When the reaction Al* + 3 F* + 3 iPrOH(g) → Al vacancy + Al(OiPr)3(g) + 3 HF(g) at a top Al atom (originally bonded to 6 F) on α-AlF3(01-12) at the hexacoordinated surface site (1.92 nm² cell) is calculated with HSE06-D3(BJ)//r2SCAN+rVV10 (remark: r2SCAN+rVV10 missed its lab check on which materials etch), the overall reaction energy per atom removed is 6.69 eV.